| formula | case | theory | remark | ionic polarization from formal charges [μC/cm²] |
|---|---|---|---|---|
| perovskite CaTiO3 with 1 La for Ca and 1 Sc for Ti in 8 formula units | one quasi-random cell, stress-free, space group P1, pseudocubic axes a ≤ b ≤ c | DFT (PBEsol) | not checked against measurements; the perovskite cell's tilts and polarity may come from its cation order; functionals disagree on how polar it is; the cell is polar, so this may be a frozen ferroelectric's response; includes local shifts around the defects | 7.4 |
| rutile TiO2 with 2 Al for Ti and 1 O vacancy in 8 formula units | lowest arrangement found, (101) film clamped to the lattice of IrO2, space group P1, the ideal rutile cell's axes | DFT (PBEsol) | not checked against measurements; the film keeps a shear from its dopants' order; undoped rutile TiO2 comes out much too soft; includes local shifts around the defects | 13.3 |
| rocksalt MgO/BeO (111) superlattice | 1 and 1 cation planes in turn, stress-free, space group R32, pseudocubic axes a ≤ b ≤ c | DFT-LDA | not checked against measurements; the rock-salt cell is probably only metastable; functionals disagree on whether it's polar; the structure is a saddle, not a minimum | 0.0 |
| Ga-doped rutile TiO$_2$ with 2 Ga replacing Ti and 1 O vacancy per 8 formula units | lowest arrangement found, (101) film clamped to the lattice of RuO2, space group P1, the ideal rutile cell's axes | DFT (PBEsol) | not checked against measurements; for one orientation of the dopants; the film keeps a shear from its dopants' order; undoped rutile TiO2 comes out much too soft; includes local shifts around the defects | 11.5 |